Calculated properties

compound  space group  theory  remark  energy of mixing from Ca3Ag3AsP2 and Ca3Ag3SbP2 in the P-62m structure [meV/atom]
hexagonal Ca6Ag6SbAsP4  P-6  HSE  doubtful: it includes the strain energy of another functional's geometry  4.998